First-principles data

Q: What does PET-OMat-S (machine-learned potential) give for Mg2Ni2Si3 (C2/m)?
A: The volume is 14.2 Å³ per atom.

Task: estimate the r2SCAN-L result for Y12AlSn3 (P4/mmm, tetragonal).
Answer: volume 27.8 Å³ per atom